First-principles data

At the r2SCAN meta-GGA level, an O atom (bonded to 2 In and 1 Ga; 2.75 Å from the defect) at an O vacancy holding one H (charge +1; as H on metal; the missing O was bonded to 1 In and 2 Ga; nearest metals Ga at 1.8 Å, In at 2.2 Å, Ga at 2.9 Å, Ga at 3.4 Å and Ga at 3.6 Å) in amorphous In-Ga-Zn oxide (In:Ga:Zn = 2:3:1) (remark: such values missed their lab check; a learned potential made the glass; includes a lasting rearrangement of the glass) shows a ¹⁷O C_Q of 5.58 MHz and an electric-field-gradient (EFG) asymmetry η of 0.39.